| crystal | theory | R(Sr-N), central atom-ligand [Å] | IAO net atomic charge on the central strontium atom [e] | q_Bader(Sr), central atom [e] |
|---|---|---|---|---|
| gaseous Sr(NEtMe)2 | PBE0-D3(BJ) | 2.303 | 1.84 | 1.56 |